First-principles data

Formula, Symmetry, Functional, Result
C6H6KLiO7, "P-1, no. 2", r²SCAN+rVV10, single-crystal elastic constant C45 -2.0 GPa; single-crystal elastic constant C46 -1.1 GPa; single-crystal elastic constant C56 -0.8 GPa
Sc6RuPt5, "Cmmm, no. 65", r2SCAN meta-GGA, single-crystal elastic constant C44 58.6 GPa; single-crystal elastic constant C55 59.5 GPa; single-crystal elastic constant C66 12.5 GPa
farringtonite-type Co3(PO4)2, P21/c, r²SCAN+U, single-crystal elastic constant C11 190 GPa; single-crystal elastic constant C12 86.9 GPa; single-crystal elastic constant C13 69.6 GPa; single-crystal elastic constant C22 138 GPa; single-crystal elastic constant C23 48.7 GPa; single-crystal elastic constant C33 106 GPa
BiTiS3, "Pnma, no. 62", r²SCAN+rVV10, single-crystal elastic constant C11 60.8 GPa; single-crystal elastic constant C12 26.3 GPa; single-crystal elastic constant C13 31.5 GPa; single-crystal elastic constant C22 113 GPa; single-crystal elastic constant C23 20.8 GPa; single-crystal elastic constant C33 82.0 GPa
Ca2Ru2Ga3, "C2/m, no. 12", r2SCAN meta-GGA, single-crystal elastic constant C11 95.6 GPa; single-crystal elastic constant C12 40.3 GPa; single-crystal elastic constant C13 43.0 GPa; single-crystal elastic constant C22 132 GPa; single-crystal elastic constant C23 104 GPa; single-crystal elastic constant C33 141 GPa
YPdAl4, "Cmcm, no. 63", r2SCAN meta-GGA, single-crystal elastic constant C11 172 GPa; single-crystal elastic constant C12 51.1 GPa; single-crystal elastic constant C13 74.8 GPa; single-crystal elastic constant C22 204 GPa; single-crystal elastic constant C23 59.9 GPa; single-crystal elastic constant C33 138 GPa
Sr3Co2TiO9, "C2, no. 5", r²SCAN+U, single-crystal elastic constant C11 270 GPa; single-crystal elastic constant C12 82.8 GPa; single-crystal elastic constant C13 74.8 GPa; single-crystal elastic constant C22 227 GPa; single-crystal elastic constant C23 63.1 GPa; single-crystal elastic constant C33 280 GPa
X1-holmium monosilicate, -, r2SCAN meta-GGA, single-crystal elastic constant C44 66.9 GPa; single-crystal elastic constant C55 54.9 GPa; single-crystal elastic constant C66 71.0 GPa; single-crystal elastic constant C15 -14.1 GPa; single-crystal elastic constant C25 5.9 GPa; single-crystal elastic constant C35 -18.0 GPa